formula & symmetry & functional & crystal density [g/cm³] & energy relative to the most stable decomposition products [meV/atom] & atomization energy per atom [eV/atom] & N(EF) [per eV per atom] \\
\hline
NbAsS2 & R-3m & r2SCAN+rVV10 & 4.73 & 16 & 4.90 & 0.40 \\
Ti2CH2 & P-3m1 & DFT (r2SCAN) & 4.39 & -101 & 5.17 & 0.17 \\